We ran OFR2 on a neutral Mo vacancy (next to 8 Mo) in TiNb2Mo3 [Cmm2] (24-atom cell, from the pure elements) (remark: doubtful: it includes the strain energy of another functional's geometry) and found that its defect formation energy is 3.64 eV. When the (001) HfPdAu$_{2}$ surface [Pmmn, no. 59] (thickness t = 5.0 Å) is calculated with DFT (PBEsol) (remark: doubtful), the work function Φ is 4.74 eV. When the (110) Pd$_{2}$AgSn surface [Fm$\bar{3}$m, no. 225] (thickness t = 4.5 Å) is calculated with r2SCAN meta-GGA, the N(E) within ~0.2 eV of E$_{F}$ is 0.405 states/eV per atom. When neutral interstitial hydrogen ($\mathrm{H_{i}}$) in La$_{2}$IrPt$_{3}$Ga$_{4}$ [P$\bar{4}$m2, no. 115] (30-atom supercell) is calculated with DFT (PBEsol), the N(E) within ~0.4 eV of E$_{F}$ is 0.547 states/eV per atom.